Calculated properties

Task: estimate the rev-vdW-DF2 result for atomic F adsorbed on Mo(321) precovered with 7.2 F per nm² (1.11 nm² cell).
Answer: smallest bond length between F of the adsorbate and Mo of the surface 2.12 angstrom